PBEsol run on hydroxylated (101) face of α-cristobalite SiO2 with 4.9 OH nm⁻² present as single silanols, band of the Si-O stretch of OH bonded to Si (mixed with the motion of the slab's own bonds; the higher in wavenumber of 2 such; 2 modes per cell) at the reacting site after the step O-SiMe3* + SiCl4 → O-SiCl3* + SiMe3Cl (earlier: SiMe3(NMe2) binds at O-H and loses NMe2 as HNMe2), 1.6 nm² cell (remark: such values missed their lab check in r2SCAN+rVV10; the product may have lower forms) finished: intensity-weighted average harmonic wavenumber = 973 cm⁻¹
binary-encounter-Bethe (BEB) theory on G0W0 levels//ωB97X-D3(BJ) run on gaseous Si(NMe2)2, name: bis(dimethylamido)silicon (remark: this method missed its lab check) finished: maximum total electron ionization cross section σ_max = 20.9 Å²
PBEsol (partly with r²SCAN force constants) + T-matrix and Boltzmann transport run on wurtzite GaN [P63mc], Li on Ga's site, neutral, 2 unpaired electrons, 1e20 defects/cm³ (remark: the same calculation in r2SCAN missed its lab check; leaves out scattering by the defect's spin or reorientation; the change in the bonds probably reaches beyond the atoms calculated; from a small supercell, whose images affect the defect strongly; sensitive to a small gap between the defect's levels) finished: in-plane (⊥ c) lattice thermal conductivity at 300 K = 92.4 W m⁻¹ K⁻¹, κL ∥ c at 300 K = 91.4 W m⁻¹ K⁻¹
r²SCAN+rVV10 run on 3-atom Pd cluster on the bare InP(110) surface, lowest form found, including any reaction with the surface (remark: this method missed its lab check; it reacts with the surface, and a lower structure may well be missing) finished: binding energy per atom relative to free atoms (positive = bound) = 4.13 eV
r²SCAN on HSE06 geometries run on 4H-silicon carbide, complex formed by a sulfur-for-carbon substitution and a silicon vacancy defect, 4H polytype, charge +1, spin 3/2, on the hexagonal site of Si and the quasi-cubic site of C, about Cs symmetry, nucleus: Si with 4 C at 1.85 to 1.90 Å, 1.85 Å from the atom with the most spin, mean of 2 alike (remark: a state with opposed spins is lower; the ground state is unsure; the isotropic part lacks core polarization) finished: ²⁹Si isotropic hyperfine coupling constant = 11.0 MHz, anisotropic part b of the silicon-29 hyperfine interaction (where A∥ = a + 2b) = -0.11 MHz
transition-state theory on r²SCAN+rVV10 run on Sb adatom on Re(0001) (remark: this method missed its lab check on barriers) finished: jump rate per path along the easiest diffusion direction at 25 °C = 4.9e+09 s⁻¹, jump rate per path along the easiest diffusion direction at 100 °C = 1.5e+10 s⁻¹, jump rate per path along the easiest diffusion direction at 250 °C = 5.6e+10 s⁻¹
RPBE run on CaAg2 [Imma] (remark: not checked against measurements) finished: Sharvin conductance per unit area through the (001) plane = 0.470 ×10¹⁵ S/m², Sharvin conductance per unit area through the (100) plane = 0.529 ×10¹⁵ S/m², Sharvin conductance per unit area through the (010) plane = 0.399 ×10¹⁵ S/m², Sharvin conductance per unit area through the (110) plane = 0.522 ×10¹⁵ S/m², Sharvin conductance per unit area through the (101) plane = 0.523 ×10¹⁵ S/m², Sharvin conductance per unit area through the (011) plane = 0.432 ×10¹⁵ S/m²
r²SCAN+rVV10 run on free-standing (101)-oriented film of polar orthorhombic HfO2 (Pmn21, 6 cation layers thick), indexed on a 3.4 × 5.1 × 3.8 Å cell, with 2 H2O taken up on each face per 26 Å² cell, faces named by its polarization as cut (remark: not checked against measurements; the film left that phase as it relaxed, and what it became depends on the search) finished: excess stress per surface in the direction of the 5.09 Å cell edge (positive values tensile) = -0.53 N/m, excess stress per surface transverse to the 5.09 Å cell edge (positive values tensile) = -5.55 N/m, per-face excess shear stress magnitude along the 5.09 Å cell vector = 0.00 N/m
r²SCAN ΔSCF on r²SCAN+rVV10 geometries run on a-Ta2O5 (4.7 OH/nm²), N atom (in C9H24N3Zr; bonded to 2 C and Zr; N-C 1.45 to 1.46 Å, N-Zr 2.07 Å) of the adsorbed product of the step O-H* + Zr(NEtMe)4 → O-Zr(NEtMe)3* + HNEtMe, coverage 0.79 per nm² (remark: not checked against measurements; one small patch, and a learned potential made the glass; the surface is metastable, as it has a lower form; the product may have lower forms) finished: N 1s core-level shift (CLS) referenced to N bonded to 2 C and Zr in a free Zr(NMeEt)4 molecule = -0.68 eV, initial-state part of the N 1s shift (relative to N bonded to 2 C and Zr in gaseous Zr(NEtMe)4) = 0.12 eV, final-state (screening) part of the N 1s shift (relative to N bonded to 2 C and Zr in gaseous Zr(NEtMe)4) = -0.80 eV
HSE06 run on HZO (HfZrO4) [Pc], complex formed by an aluminum-for-zirconium substitution and a tantalum-for-hafnium substitution, polar orthorhombic phase, Hf and Zr in alternate (001) planes, charge -1, spin 1/2, about C1 symmetry, nucleus: Al with 5 O at 1.82 to 2.06 Å, part of the defect, 3.86 Å from the atom with the most spin (remark: the isotropic part lacks core polarization) finished: isotropic hyperfine parameter a for ²⁷Al = 0.04 MHz, axial part b of the aluminum-27 hyperfine interaction (A∥ = A_iso + 2b) = 0.32 MHz
harmonic transition-state theory on RPBE//rev-vdW-DF2 run on dissociation of adsorbed HCHO into adsorbed HCO and H on Ru(0001) with 1.9 preadsorbed Cp ligands per nm², 1.59 nm² cell (remark: may be too fast, as any rise to the separated fragments isn't counted; a reactant or product has no intact minimum) finished: log10(kf/s⁻¹) at 200 °C = 12.6, log10(kf/s⁻¹) at 300 °C = 12.7, log10(kf/s⁻¹) at 400 °C = 12.7
RPBE//rev-vdW-DF2 run on the reaction SiH3CH3* → CH3* + SiH3* on Si-terminated hexagonal MoSi2(10-11) (remark: not checked against measurements) finished: reaction energy for separately adsorbed reactants and products = -0.42 eV
optB88-vdW//rev-vdW-DF2 run on splitting of surface-bound AlI3 into surface-bound AlI2 and I on the Al/Rh-terminated (110) face of RhAl already carrying 15.8 adsorbed aluminum atoms per square nanometer, 1.01 nm² cell (remark: the same calculation in rev-vdW-DF2 missed its lab check on clean surfaces' barriers; the surface itself rearranges) finished: barrier height from the adsorbed reactant to the transition state = 0.15 eV, saddle-point energy with respect to the gaseous reactant = -2.40 eV
r2SCAN run on amorphous In-Zn-O with In:Zn = 1:3, Zn atom (bonded to 4 O; 3.52 Å from the defect) (the lower in shift of 2 such) at interstitial H (charge -1; as a hydroxyl; nearest metals Zn at 2.2 Å, Zn at 2.4 Å, Zn at 2.5 Å, Zn at 2.5 Å and Zn at 2.6 Å) (remark: not checked against measurements; a learned potential made the glass; it may ionize in a larger cell; metals trap two of the electrons, and in HSE06 such forms are almost never as stable as charge +1; without the cell's charged background, about 0.2 eV higher per unit of positive charge; with the core hole its sign may differ) finished: Zn 1s BE shift (initial state only) vs. mean Zn BE of the defect-free film = 0.12 eV, ΔEB(Zn 1s, initial state) with respect to the same site in the defect-free cell = 0.19 eV
r²SCAN+rVV10 on r²SCAN geometries run on silicon (100) (clean p(2×2) buckled-dimer starting surface, added fluorine coverage 13.5 nm⁻²), one impact of a neutral 50 eV Ar atom, incident along the normal, aimed at a point 0.1 Å from the highest Si atom, on a line that passes 1.30 Å from F 0.8 Å above the top and 1.50 Å from F 0.6 Å above the top, slab at 0 K (remark: not checked against measurements; the slab is thin for this impact; one trajectory, not a mean) finished: net energy change of the relaxed slab plus any departed species at rest, relative to the pristine slab and the free projectile = 7.30 eV
r²SCAN ΔSCF on HSE06 geometries run on amorphous HfO2 film on amorphous Al2O3, O atom (bonded to 4 Hf at 2.00 to 2.37 Å; 2.2 Å from the defect's centre; 2.2 Å into the amorphous HfO2 from the interface) at an O vacancy (charge 0; 0.5 Å into the amorphous HfO2 from the interface) in a stack (remark: atoms' shifts narrowly missed their lab check; one small model of the interface) finished: O 1s core-level shift (CLS) referenced to the same atom in the defect-free cell = 0.39 eV
r2SCAN run on Ta4N3 [I4/mmm], F trapped at a vacancy of N, the lowest of the inequivalent N sites (remark: not checked against measurements; includes the vacancy's move to another kind of site) finished: log10 of the vacancy-to-host-atom ratio at which half of the fluorine is trapped at 100 °C = -14.9, log10 of the vacancy-to-host-atom ratio at which half of the fluorine is trapped at 400 °C = -8.2, log10 of the vacancy-to-host-atom ratio at which half of the fluorine is trapped at 800 °C = -5.0
r2SCAN run on zircon (ZrSiO4), interstitial aluminum finished: QTAIM charge of the Al atom with the defect in the +3 charge state = 2.59 e, QTAIM charge of the Al atom with the defect in the +1 charge state = 2.57 e, QTAIM charge of the Al atom with the defect in the 0 charge state = 2.57 e
rev-vdW-DF2 run on Ir(Me-amd)(CO) adsorbed on Si-terminated IrSi(011) (axes b < a < c) precovered with 15.3 Si per nm², 1.57 nm² cell, Me-amd: N,N'-dimethylacetamidinate (remark: this method missed its lab check on clean surfaces; the surface itself rearranges; the layer is metastable) finished: ΔE_form, energy zero set by solid Ir and CH4, NH3, H2O and H2 gases = 3.47 eV, change in adsorbate binding energy from the clean surface (positive = weakened, negative = strengthened) = -0.50 eV
LAK on r²SCAN geometries run on amorphous Ga-Zn-O with Ga:Zn = 1:2, O atom (bonded to 1 Ga and 2 Zn; to 1 Ga and 3 Zn without the defect; 3.22 Å from the defect) at an O vacancy holding two H (charge +2; as one H on metal and a hydroxyl; the missing O was bonded to 4 Zn; nearest metals Zn at 1.8 Å, Zn at 1.9 Å, Zn at 2.1 Å, Zn at 2.4 Å and Zn at 3.4 Å) (remark: such values missed their lab check; a learned potential made the glass) finished: ¹⁷O C_Q = 4.33 MHz
r2SCAN run on vanadium mononitride (VN) [P-6m2], zinc diffusing by the vacancy mechanism, on N's site, paired with a vacancy of N (remark: not checked against measurements; a structure wasn't relaxed in its final electronic state) finished: solute–vacancy binding enthalpy at 0 K (positive when the pair is bound) = 0.28 eV
r²SCAN + harmonic transition-state theory run on •Si≡C3 defect near the interface of SiO2 on polar-face 4H-SiC in model 3, 0.6 Å into the 4H-SiC from interface 1, the Si face, (0001), of 4H-SiC against SiO2, total charge 0, reaction: Si• + HCl → Si-Cl + H (remark: one path at one site in one model; the released atom ends up bonded, not free; only H's modes are counted, with one too many at the saddle; no tunnelling; not checked against measurements) finished: KIE (kH/kD) of the forward reaction at 125 °C = 1.0, KIE (kH/kD) of the forward reaction at 400 °C = 1.0, ratio of reverse rate constants for H and D, kr(H)/kr(D), at 125 °C = 1.6, ratio of reverse rate constants for H and D, kr(H)/kr(D), at 400 °C = 1.3
r2SCAN run on In vacancy close to the interface between HfO2 and the In-terminated InAs(001) surface, 0.2 Å into the InAs from interface 2, the lower cation-terminated (001) face of InAs against HfO2, at a site bonded to 2 As + 3 O (remark: one site in one model; one charge is only metastable; includes a wider rearrangement of the stack; the defect moves or rebonds away from this site; not converged with the cell's size; the same calculation in HSE06 missed its lab check) finished: Fermi level position above the InAs VBM where the stable charge state changes between +1 and -1 = 0.14 eV, Fermi level position above the InAs VBM where the stable charge state changes between -2 and -3 = 0.49 eV
RPBE//rev-vdW-DF2 run on TaI5* → TaI4* + I* step on Al-terminated Al3Ta(110) at a C2H5 precoverage of 5.0 nm⁻², 1.4 nm² cell (remark: the layer rearranges into a higher form than its reference, and a lower one may exist; any barrier to entering the layer is left out) finished: saddle-point energy with respect to the gaseous reactant = 1.45 eV
r2SCAN run on AlN in the flat-layer P6_3/mmc-type hexagonal structure (planarity imposed), cation sites 6.25% occupied by Si and 2.08% vacant for charge neutrality, clamped to the wurtzite phase's (0001) plane at -3% biaxial strain, one quasi-random Al44Si3N48 cell (remark: not checked against measurements) finished: energy relative to the wurtzite film = 636.7 meV per formula unit
r2SCAN run on amorphous In-Ga-Zn oxide (In:Ga:Zn = 1:1:4), O atom (bonded to 1 Ga and 2 Zn at 1.85 to 1.92 Å), defect-free, quenched sample 5 (remark: such values missed their lab check; a learned potential made the glass) finished: ¹⁷O C_Q = 5.94 MHz, quadrupolar asymmetry parameter ηQ = 0.39
PBEsol on r²SCAN+rVV10 geometries run on La in place of Hf at the 180° domain wall on (010) in polar orthorhombic (Pca21) HfO2, with the tetragonal pattern reversed and the polar layers in register, which is locally Pbca, at -2% biaxial strain across the polar axis, charge -1, defect at (0, 0, 0) of the non-polar parent's cell, one defect per 52 Å² of wall, wall moving with oxygen crossing the cation plane (remark: not checked against measurements; uncorrected for its images' field, which can attract the wall) finished: migration barrier for the domain-wall step through the defect, easier direction = 0.691 eV, Ea for the wall step through the defect, harder direction = 0.799 eV, highest overall energy barrier for domain-wall motion past the defect in the easier direction = 0.887 eV, overall DW propagation barrier across the defect site (harder direction) = 0.948 eV
r²SCAN with HSE06 band edges run on InAl3As4 [P-43m], cadmium-for-indium substitution, an ordered alloy (remark: a further charge may be stable; this method missed its lab check) finished: max. stable charge state q = 0.00 e, minimum stable charge q_min = -1 e
HSE06 on r²SCAN geometries run on amorphous multicomponent oxide with In, Ga and Zn cations in a mole ratio of 1:2:1, Ga atom (bonded to 5 O at 1.83 to 2.08 Å), defect-free, quenched sample 6 (remark: such values missed their lab check; a learned potential made the glass) finished: ⁷¹Ga QCC (C_Q) = -20.1 MHz
LAK on r²SCAN geometries run on amorphous Ga-Zn-O with Ga:Zn = 1:1, Zn atom (bonded to 4 O; 2.22 Å from the defect) at interstitial H (charge -1; as a hydroxyl; nearest metals Zn at 2.2 Å, Zn at 2.5 Å, Ga at 2.7 Å, Ga at 2.8 Å and Ga at 3.0 Å) (remark: such values missed their lab check; a learned potential made the glass; metals trap two of the electrons) finished: nuclear quadrupole coupling constant C_Q of ⁶⁷Zn = 26.2 MHz
G0W0@ωB97X-D3(BJ)//ωB97X-D3(BJ) run on gaseous InMe2(CH2Ph), name: (benzyl)dimethylindium (remark: not checked against measurements) finished: EB of occupied level 2 (numbered from the HOMO, degenerate levels grouped) = 9.1 eV, EB of occupied level 3 (numbered from the HOMO, degenerate levels grouped) = 9.4 eV, EB of occupied level 4 (numbered from the HOMO, degenerate levels grouped) = 10.0 eV, EB of occupied level 5 (numbered from the HOMO, degenerate levels grouped) = 11.9 eV, EB of occupied level 6 (numbered from the HOMO, degenerate levels grouped) = 12.2 eV, EB of occupied level 7 (numbered from the HOMO, degenerate levels grouped) = 13.2 eV
HSE06 run on Ga on Hf's site near the interface of amorphous HfO2 on amorphous InGaZn4O7, 2.1 Å into the amorphous HfO2 from interface 2, at a site bonded to 8 O (remark: one site in one model; a metastable level; this method missed its lab check) finished: (0/-1) charge transition level above the a-InGaZn4O7 VBM = 1.30 eV, thermodynamic transition level (0/-1), energy below the conduction band minimum of amorphous InGaZn4O7 = 1.17 eV, (0/-1) charge transition level above the a-HfO2 VBM = 1.26 eV, thermodynamic transition level (0/-1), energy below the conduction band minimum of amorphous HfO2 = 4.29 eV